With LDA, we obtain for W<sub>2</sub>Al<sub>2</sub>S<sub>5</sub>O<sub>3</sub> (space group P1) (remark: doubtful: it includes the strain energy of another functional's geometry) an E<sub>mix</sub> (ref. WAlO<sub>4</sub> and WAlS<sub>4</sub>, both P21/c) of 104.7 meV per atom.